DFT results

| Compound | Space group | Case | Functional | Remark | Result |
|---|---|---|---|---|---|
| Ag-Sn compound AgSn | R-3m | - | DFT (PBE) | doubtful | mean carrier speed at the Fermi energy 12.11 10⁵ m/s |
| beta-NiZn | Pm-3m | - | PET-OMat-S (machine-learned potential) | - | E_f -0.24 eV/atom |
| magnesium zinc oxide (MgZn4O5) | R3m | +0.5% biaxial strain in the (0001) plane | rigid-ion Morse (force field) | - | strain energy 0.454 meV atom⁻¹; half-trace of the in-plane stress tensor (compression negative) 1.225 GPa |
| Cd4Be3SeTe6 | R3m | - | PET-MAD-S 1.6 (machine-learned potential) | - | E_f -0.49 eV/atom |
| InAlAsSb | R3m | - | DFT (PBE) | - | average volume per atom 29.8 Å3/atom |
| cobalt manganese oxide (CoMnO3) | R-3 | - | RPBE | not the ground state | electronic DOS in a window of about ±0.2 eV centered on the Fermi energy 0.618 states/eV per atom; spin polarization around the Fermi energy -59.24 %; maximum local spin moment 2.748 μB |
| Ir-Pt-Ni compound Ir2PtNi | Pmmm | - | PET-OMat-S (machine-learned potential) | - | E_f 0.07 eV/atom |
| sodium scandium oxide (NaScO2) | I41/amd | - | DFT (PBEsol) | - | softest optical mode frequency at q = 0 (negative if unstable) 119.5 1/cm; relative permittivity εr (electronic contribution, averaged over directions) 4.218; static refractive index n(0) averaged over directions 2.054; birefringence Δn (ne − no) 0.013 |
| Na2Li2TeSe | R3m | - | DFT (PBEsol) | - | average volume per atom 24.7 Å3/atom |
| tungsten molybdenum sulfide (WMoS4) | - | sheet, -2% uniaxial strain in its plane, at right angles to a shortest lattice vector | DFT (r2SCAN) | - | orientationally averaged effective hole mass (harmonic average) 0.473 m₀; strain energy 5.385 meV atom⁻¹; uniaxial stress (tension positive) -2.921 N/m |
| Hf2CS | P63/mmc | on the lattice of Ti2CS | DFT (PBEsol) | - | average nearest-neighbor distance 2.233 Å; ⟨dNN⟩ (Hf site, 3-fold coordination) 2.161 Å |
| scandium indium gallium oxide (ScIn2GaO6) | R3 | +1% biaxial strain in the (0001) plane | DFT-LDA | - | orientationally averaged effective hole mass (harmonic average) 1.624 m₀; strain energy 2.673 meV atom⁻¹; half-trace of the in-plane stress tensor (compression negative) 3.656 GPa |
| Mn-Fe-Ni compound MnFe2Ni9 | P4/mmm | +0.8% biaxial strain in the (001) plane | DFT (PBEsol) | - | average volume per atom 10.7 Å3/atom |
| Hf-Nb-Ni compound HfNbNi2 | P4/mmm | at 6 GPa | DFT (PBEsol) | - | average volume per atom 14.2 Å3/atom |
| Ba3In2O5Cl2 | I4/mmm | - | PET-OMAD-S (machine-learned potential) | - | elastic tensor component C44 24.03 GPa; Voigt-Reuss-Hill Poisson ratio ν_VRH 0.304; polycrystalline longitudinal sound velocity 4.376 km s⁻¹; shear sound speed (polycrystalline) 2.321 km s⁻¹; Debye temperature (elastic) 291.4 K |
| NdGeSi | Imma | -3% biaxial strain in the (001) plane | PET-OMat-S (machine-learned potential) | doubtful: it relaxed to a cell whose proportions differ from the given one's by over 8% | strain energy 11.79 meV atom⁻¹; half-trace of the in-plane stress tensor (compression negative) -3.207 GPa |